First-principles data

DFT (r2SCAN) predicts that La4RuSb in P21/m has a per-atom electron population of the occupied La(5d) states of 2.1, an occupied La 5d band center relative to the Fermi level of -1.73 eV, a per-atom electron population of the occupied La(4f) states of 0.2, an occupied La 4f band center relative to the Fermi level of -1.70 eV, a per-atom electron population of the occupied Ru(4d) states of 7.3 and an occupied Ru 4d band center relative to the Fermi level of -2.24 eV.
DFT (r2SCAN) gives BaGa2As2O7 in #155 a per-atom electron population of the occupied As(4s) states of 1.3, a centre of gravity of the occupied As 4s states with respect to the top of the valence band of -6.54 eV, a per-atom electron population of the occupied As(4p) states of 1.7, a centre of gravity of the occupied As 4p states with respect to the top of the valence band of -3.41 eV, a per-atom electron population of the occupied O(2p) states of 5.0 and a centre of gravity of the occupied O 2p states with respect to the top of the valence band of -2.65 eV.
DFT (r2SCAN) gives BaMg8Al4 in I4/mmm a per-atom electron population of the occupied Ba(5p) states of 6.0, an occupied Ba 5p band center relative to the Fermi level of -13.70 eV, a per-atom electron population of the occupied Al(3p) states of 3.2 and an occupied Al 3p band center relative to the Fermi level of -2.78 eV.
DFT (r2SCAN) predicts that Co4InSn6 in I-42m has a per-atom electron population of the occupied Sn(5s) states of 1.5, an occupied Sn 5s band center relative to the Fermi level of -7.73 eV, a per-atom electron population of the occupied Sn(5p) states of 2.6 and an occupied Sn 5p band center relative to the Fermi level of -3.88 eV.